When CdZn4SeS3Te in C2 is calculated with LDA (remark: doubtful: it includes the strain energy of another functional's geometry), the energy of mixing from CdZn4Se4Te and CdZn4S4Te in the Imm2 structure is 5.069 meV/atom.